Formula & Symmetry & Functional & Result \\
\hline
Ba2 P3 Ta1 & #63 & DFT-r2SCAN & weighted surface energy γ̄ (Wulff shape) 0.56 J/m2; Wulff area ratio A_{hkl}/A_total for the dominant form 40 %; flatness of the Wulff construction 1.09; degree of elongation of the equilibrium particle shape 1.37; Wulff crystal sphericity 0.90; E_form (5 nm NP) -1.024 eV atom⁻¹ \\
La7C54 & P-31m & r2SCAN+rVV10 & weighted surface energy γ̄ (Wulff shape) 1.13 J/m2; Wulff area ratio A_{hkl}/A_total for the dominant form 64 %; flatness of the Wulff construction 3.78; degree of elongation of the equilibrium particle shape 1; Wulff crystal sphericity 0.68; E_form (5 nm NP) 0.029 eV atom⁻¹ \\
B1 Fe4 Y1 & #191 & DFT-r2SCAN & weighted surface energy γ̄ (Wulff shape) 2.21 J/m2; Wulff area ratio A_{hkl}/A_total for the dominant form 39 %; flatness of the Wulff construction 1; degree of elongation of the equilibrium particle shape 1.1; Wulff crystal sphericity 0.97; E_form (5 nm NP) 0.061 eV atom⁻¹ \\
CsHf8Zr4N16 & R-3m & DFT-PBEsol & weighted surface energy γ̄ (Wulff shape) 0.41 J/m2; Wulff area ratio A_{hkl}/A_total for the dominant form 80 %; flatness of the Wulff construction 8.2; degree of elongation of the equilibrium particle shape 1; Wulff crystal sphericity 0.48 \\